Q: What does HSE03 give for LaScRu₂O₆ (#146)?
A: The net magnetization is 0.2 Bohr magnetons per atom.